Calculated properties

Within r2SCAN+rVV10 with HSE06 band edges, tetragonal BaTiO3 (100)/tetragonal Pb2ZrTiO6 (110) [perovskite (100)] is found to have a valence band lineup (BaTiO3 measured from Pb2ZrTiO6) of -0.57 eV. cubic Lu2O3 (100)/orthorhombic SrGd2O4 (001) was studied in r2SCAN+rVV10 with HSE06 band edges (remark: 4f levels left out), where its valence band lineup (Lu2O3 measured from SrGd2O4) equals -0.04 eV and its conduction band lineup (Lu2O3 measured from SrGd2O4) equals 0.59 eV. trigonal La2O3 (0001)/orthorhombic Au2O3 (010) was studied in r2SCAN+rVV10 with HSE06 band edges, where its valence band lineup (La2O3 measured from Au2O3) equals -0.33 eV and its conduction band lineup (La2O3 measured from Au2O3) equals 2.44 eV. Within hybrid DFT (HSE06), zinc-blende ZnTe (110)/tetragonal CdSnP2 (110), fit 2 (remark: not checked against measurements) is found to have a valence band lineup (ZnTe measured from CdSnP2) of 0.27 eV and a conduction band lineup (ZnTe measured from CdSnP2) of 1.11 eV. Within r2SCAN+rVV10 with HSE06 band edges, cubic Mg2Sn (111)/α-B6O (0001) is found to have a valence band lineup (Mg2Sn measured from B6O) of 2.38 eV and a conduction band lineup (Mg2Sn measured from B6O) of -0.38 eV. Within r2SCAN+rVV10 with HSE06 band edges, tetragonal KN3 (100)/monoclinic V2O5 (001) is found to have a valence band lineup (KN3 measured from V2O5) of 1.93 eV and a conduction band lineup (KN3 measured from V2O5) of 4.62 eV. Within r2SCAN+rVV10 with HSE06 band edges, Pm-3m ScF3(110) on Cmcm InI(001) is found to have a valence band lineup (ScF3 measured from InI) of -6.26 eV and a conduction band lineup (ScF3 measured from InI) of 1.11 eV. Within r2SCAN+rVV10 with HSE06 band edges, Pbcn MgTe2O5(010) on I4/mmm Ba2PbO4(112) is found to have a valence band lineup (MgTe2O5 measured from Ba2PbO4) of 1.10 eV and a conduction band lineup (MgTe2O5 measured from Ba2PbO4) of 1.96 eV. Within r2SCAN+rVV10 with HSE06 band edges, hexagonal MoSe2 (0001)/monoclinic Al2O3 (100) is found to have a valence band lineup (MoSe2 measured from Al2O3) of 2.48 eV and a conduction band lineup (MoSe2 measured from Al2O3) of -2.76 eV. Fm-3m Cs2GeF6(111) on Fm-3m K2Pt(111) was studied in r2SCAN+rVV10 with HSE06 band edges, where its valence band lineup (Cs2GeF6 measured from K2Pt) equals -6.66 eV and its conduction band lineup (Cs2GeF6 measured from K2Pt) equals 0.31 eV. Within r2SCAN+rVV10 with HSE06 band edges, orthorhombic CsO (010)/trigonal HfS2 (0001) is found to have a valence band lineup (CsO measured from HfS2) of 0.94 eV and a conduction band lineup (CsO measured from HfS2) of 2.32 eV. orthorhombic KAuO2 (010)/cubic InP (100) was studied in r2SCAN+rVV10 with HSE06 band edges, where its valence band lineup (KAuO2 measured from InP) equals -1.87 eV and its conduction band lineup (KAuO2 measured from InP) equals -0.36 eV. P63mc AlN(10-10) on Pnma SrCaSi(100) was studied in r2SCAN+rVV10 with HSE06 band edges, where its valence band lineup (AlN measured from SrCaSi) equals -3.10 eV and its conduction band lineup (AlN measured from SrCaSi) equals 1.70 eV. Within r2SCAN+rVV10 with HSE06 band edges, zinc-blende AlSb (110)/SiO2 (100) [I-42d] is found to have a valence band lineup (AlSb measured from SiO2) of 4.06 eV and a conduction band lineup (AlSb measured from SiO2) of -2.21 eV. rhombohedral RbSmO2 (0001)/cubic ZrO2 (111) was studied in r2SCAN+rVV10 with HSE06 band edges (remark: 4f levels left out), where its valence band lineup (RbSmO2 measured from ZrO2) equals 3.94 eV and its conduction band lineup (RbSmO2 measured from ZrO2) equals 3.83 eV. HfO2 (010) [Pbca]/orthorhombic Ba2ZnBi2 (010) was studied in r2SCAN+rVV10 with HSE06 band edges, where its valence band lineup (HfO2 measured from Ba2ZnBi2) equals -5.08 eV and its conduction band lineup (HfO2 measured from Ba2ZnBi2) equals 0.90 eV. Within r2SCAN+rVV10 with HSE06 band edges, orthorhombic PbZrO3 (001)/cubic Ge (110) is found to have a valence band lineup (PbZrO3 measured from Ge) of -2.53 eV and a conduction band lineup (PbZrO3 measured from Ge) of 0.33 eV. Within r2SCAN+rVV10 with HSE06 band edges, R-3c Fe2O3(10-11) on Fm-3m SrPo(100) is found to have a valence band lineup (Fe2O3 measured from SrPo) of -2.70 eV and a conduction band lineup (Fe2O3 measured from SrPo) of -0.75 eV. Within r2SCAN+rVV10 with HSE06 band edges, I-42d CuInTe2(110) on I-42d AgGaTe2(110) (remark: not checked against measurements) is found to have a valence band lineup (CuInTe2 measured from AgGaTe2) of 0.12 eV and a conduction band lineup (CuInTe2 measured from AgGaTe2) of -0.10 eV. Within r2SCAN+rVV10 with HSE06 band edges, tetragonal Ga2AsP (100) [zincblende (110)]/tetragonal SrAu2O4 (110) is found to have a valence band lineup (Ga2AsP measured from SrAu2O4) of 1.72 eV and a conduction band lineup (Ga2AsP measured from SrAu2O4) of 0.35 eV. tetragonal AlInP2 (100) [zincblende (110)]/tetragonal Ga2AsP (100) [zincblende (110)] was studied in r2SCAN+rVV10 with HSE06 band edges (remark: not checked against measurements), where its valence band lineup (AlInP2 measured from Ga2AsP) equals -0.46 eV and its conduction band lineup (AlInP2 measured from Ga2AsP) equals -0.03 eV. tetragonal Pb2ZrTiO6 (100) [perovskite (110)]/orthorhombic Na2S5 (110) was studied in r2SCAN+rVV10 with HSE06 band edges, where its valence band lineup (Pb2ZrTiO6 measured from Na2S5) equals -1.03 eV. P-4m2 AlInAs2(100) [zincblende (110)] on Pnma ThSe2(100) was studied in r2SCAN+rVV10 with HSE06 band edges, where its valence band lineup (AlInAs2 measured from ThSe2) equals -0.08 eV and its conduction band lineup (AlInAs2 measured from ThSe2) equals 0.26 eV. Within r2SCAN+rVV10 with HSE06 band edges, Fm-3m RbI(100) on R-3c Ga2O3(01-12) is found to have a valence band lineup (RbI measured from Ga2O3) of 1.05 eV and a conduction band lineup (RbI measured from Ga2O3) of 1.02 eV. hexagonal BN (0001)/orthorhombic LiC (101) was studied in r2SCAN+rVV10 with HSE06 band edges, where its valence band lineup (BN measured from LiC) equals -0.09 eV and its conduction band lineup (BN measured from LiC) equals 0.78 eV. F-43m GaN(110) on Pn-3m SiC2N4(110) was studied in r2SCAN+rVV10 with HSE06 band edges, where its valence band lineup (GaN measured from SiC2N4) equals 0.17 eV and its conduction band lineup (GaN measured from SiC2N4) equals -2.39 eV. trigonal SnSe2 (0001)/trigonal Ge2Sb2Te5 (0001) was studied in r2SCAN+rVV10 with HSE06 band edges, where its valence band lineup (SnSe2 measured from Ge2Sb2Te5) equals -1.12 eV and its conduction band lineup (SnSe2 measured from Ge2Sb2Te5) equals -0.19 eV. sillenite Bi12GeO20 (100)/cubic GaN (100) was studied in r2SCAN+rVV10 with HSE06 band edges, where its valence band lineup (Bi12GeO20 measured from GaN) equals -0.41 eV. Within r2SCAN+rVV10 with dielectric-dependent hybrid r2SCAN band edges, cubic CuBr (110)/cubic Si (110) (remark: not checked against measurements) is found to have a valence band lineup (CuBr measured from Si) of -1.08 eV and a conduction band lineup (CuBr measured from Si) of 0.49 eV. monoclinic YNbO4 (22-1)/rhombohedral YOF (0001) was studied in r2SCAN+rVV10 with HSE06 band edges, where its valence band lineup (YNbO4 measured from YOF) equals -0.06 eV and its conduction band lineup (YNbO4 measured from YOF) equals -1.53 eV. cubic GaN (100)/tetragonal AcOBr (001) was studied in r2SCAN+rVV10 with HSE06 band edges, where its valence band lineup (GaN measured from AcOBr) equals -0.09 eV and its conduction band lineup (GaN measured from AcOBr) equals -2.27 eV. Within hybrid DFT (HSE06), I-42d AgGaTe2(101) on I-42d ZnSnSb2(101), fit 2 (remark: this method missed its lab check) is found to have a valence band lineup (AgGaTe2 measured from ZnSnSb2) of -0.50 eV and a conduction band lineup (AgGaTe2 measured from ZnSnSb2) of 0.20 eV.